formula & symmetry & system & theory & remark & result \\
\hline
diamond cubic Si & Fd$\bar{3}$m, No. 227 & V$_{Si}$-F$_{i}$, charge 0, spin 1/2, about Cs symmetry, nucleus: Si with 4 Si at 2.35 to 2.36 Å, 3.74 Å from the atom with the most spin, mean of 2 alike & HSE06 & - & net spin on the atom (in its Voronoi cell) 0.033 electrons; net s spin on the atom (in its PAW sphere) 0.004 electrons; net p spin on the atom (in its PAW sphere) 0.010 electrons; net d spin on the atom (in its PAW sphere) 0.002 electrons \\
4H-CSi & - & B$_{C}$-O$_{i}$, 4H polytype, charge 0, spin 1/2, on the hexagonal site of C, about Cs symmetry, nucleus: C with 4 Si at 1.86 to 1.90 Å, 3.0 Å from the atom with the most spin, mean of 2 alike & r2SCAN on HSE06 geometries & this charge is never the stable one & net spin on the atom (in its Voronoi cell) 0.034 electrons \\
m-HfO$_{2}$ & - & point defect Ru$_{Hf}$, charge +2, spin 1, about C1 symmetry, nucleus: Hf with 7 O at 2.03 to 2.23 Å, 3.43 Å from the atom with the most spin & r2SCAN on HSE06 geometries & - & net spin on the atom (in its Voronoi cell) 0.002 electrons \\